First-principles data

r2SCAN gives rhombohedral Ni1 Pd1 [R-3m] a N(E) within ~0.2 eV of EF of 1.102 states/eV per atom, a mean carrier speed at the Fermi energy of 3.291 10⁵ m/s, a degree of spin polarisation around EF of -71.21 % and a largest local magnetic moment (spin contribution) of 0.934 μB.